crystal & system & theory & remark & reaction enthalpy at 298 K [eV] \\
\hline
reaction Co(acac)2(g) + 2 SiH3Cl(g) → CoSi2(s) + 2 CH3CCH(g) + 2 HCHO(g) + 2 CO(g) + 3 H2(g) + 2 HCl(g) & acac: acetylacetonate & ωB97M(2) with measured sublimation enthalpies and rev-vdW-DF2's formation energy of the solid & the same calculation in ωB97M-V missed its lab check & 7.05 \\
reaction Rh(acac)(cod)(g) + 11 HCOOH(g) → Rh(s) + 24 CO(g) + 41/2 H2(g) & acac: acetylacetonate, cod: 1,5-cyclooctadiene & ωB97M-V with measured sublimation enthalpies & this method missed its lab check & 19.44 \\